First-principles data

Sr2MgSe3 in P-3m1, on the lattice of Sr2MgS3; TASK; hole effective mass m_h* harmonically averaged over directions: 0.468 m_0
HfTi2Cr2N5 in R3m, No. 160, +2.4% biaxial strain in the (0001) plane; r2SCAN+rVV10; mean density of states in a window of roughly ±0.2 eV centred on E_F: 0.265 states/eV per atom; spin polarization P close to the Fermi level: -11.32 %; max. atomic spin moment m_s: 2.549 μ_B
K6OSe2 in P-3m1, No. 164, +3% shear strain between [1-100] and [0001]; HSE06+BSE; optical transition energy (median): 4.992 eV
GaAlNBi in Pmn2_1, No. 31, +1.2% biaxial strain in the (010) plane; rev-vdW-DF2; atomic volume: 20.2 Å^3/atom
NpO2F2 in R-3m, No. 166, +3% uniaxial strain along [11-20], other dimensions held; rVV10; softest optical mode frequency at q = 0 (negative if unstable): 91.97 cm^-1
CuHS in Aem2, No. 39; rev-vdW-DF2; hole effective mass m_h* harmonically averaged over directions: 0.594 m_0; Hill shear modulus: 7.54 GPa; Young's modulus (Voigt–Reuss–Hill average): 19.89 GPa; VRH Poisson's ratio: 0.319
C12H10Cl2HgN2O4 in P-1; LMBJ; theoretical bandgap energy: 3.68 eV
zinc blende SiSn, +1.5% biaxial strain in the (111) plane, other dimensions held; GW (G0W0@r2SCAN); theoretical bandgap energy: 0.80 eV
Ba3SrTaNbO9 in P3m1, No. 156; HSE; theoretical bandgap energy: 4.74 eV
NaCdAsO4 in I-4, on the lattice of NaZnAsO4; GGA-PBEsol; theoretical smallest valence-to-conduction band gap at the same k-point: 2.721 eV
MnFe3Ga4 in P4/mmm, No. 123; rMS-RPBEl; net spin moment: 0.49 μ_B/atom
vacancy-ordered double perovskite Cs2TeCl6; GLLB-SC; theoretical smallest valence-to-conduction band gap at the same k-point: 4.495 eV
Sc4Li4Te7Se in R3m; evGW0@PBEsol; theoretical smallest valence-to-conduction band gap at the same k-point: 1.799 eV
rock-salt HgSe in Fm-3m, started as rocksalt; optB88-vdW; heat of formation: -0.07 eV atom⁻¹ [observed: HgSe (F-43m): formation enthalpy = -59.5 kJ/mol (298 K)]
WMoNi2 in P4/mmm, No. 123; GGA-PBEsol (remark: doubtful); mean magnitude of the group velocity on the Fermi surface: 3.537 10⁵ m/s
NaBe2Zn2P3 in R-3m, No. 166, R-3m order with 100% unlike pairs; GGA-PBEsol; atomic volume: 16.3 Å^3/atom